Simulation summary

r2SCAN predicts that Fe$_5$Co$_4$ (I4/mmm, no. 139) has a width of the energy range where the principal components of Re ε differ in sign of 0.00 eV and a mean ε2 over 800–2500 nm (interband only, no Drude term) of 20.
r2SCAN predicts that SrAu$_3$ (Pmmm, no. 47) has a width of the energy range where the principal components of Re ε differ in sign of 0.00 eV and a mean ε2 over 800–2500 nm (interband only, no Drude term) of 7.0.
r2SCAN gives CaY$_2$Ag (P4mm, no. 99) a width of the energy range where the principal components of Re ε differ in sign of 0.00 eV and a mean ε2 over 800–2500 nm (interband only, no Drude term) of 32.
r2SCAN predicts that ScCu$_2$Ge$_2$ (P4/nmm, no. 129) has a width of the energy range where the principal components of Re ε differ in sign of 0.00 eV and a mean ε2 over 800–2500 nm (interband only, no Drude term) of 31.
r2SCAN predicts that Li$_4$RhH$_6$ (R$\bar{3}$c, no. 167) has a width of the energy range where the principal components of Re ε differ in sign of 0.00 eV and a mean ε2 over 800–2500 nm (interband only, no Drude term) of 9.6.
r2SCAN+rVV10 predicts that GeTaS$_3$ (Pnma, no. 62) has a width of the energy range where the principal components of Re ε differ in sign of 0.56 eV and a mean ε2 over 800–2500 nm (interband only, no Drude term) of 5.1.
r2SCAN gives BaAl$_3$ (Pmma, no. 51) a width of the energy range where the principal components of Re ε differ in sign of 0.00 eV and a mean ε2 over 800–2500 nm (interband only, no Drude term) of 34.
r2SCAN predicts that VW$_4$Mo$_2$ (P$\bar{1}$, no. 2) has a width of the energy range where the principal components of Re ε differ in sign of 0.00 eV and a mean ε2 over 800–2500 nm (interband only, no Drude term) of 31.
r2SCAN predicts that VWMo (Amm2, no. 38) has a width of the energy range where the principal components of Re ε differ in sign of 0.00 eV and a mean ε2 over 800–2500 nm (interband only, no Drude term) of 44.
r2SCAN gives YNiAs$_2$ (P4/nmm, no. 129) a width of the energy range where the principal components of Re ε differ in sign of 0.00 eV and a mean ε2 over 800–2500 nm (interband only, no Drude term) of 43.
r2SCAN predicts that CaAg$_2$Au$_2$ (I4/mmm, no. 139) has a width of the energy range where the principal components of Re ε differ in sign of 0.00 eV and a mean ε2 over 800–2500 nm (interband only, no Drude term) of 12.
r2SCAN gives Mg$_2$Ni$_3$Si (P6$_3$/mmc, no. 194) a width of the energy range where the principal components of Re ε differ in sign of 0.00 eV and a mean ε2 over 800–2500 nm (interband only, no Drude term) of 54.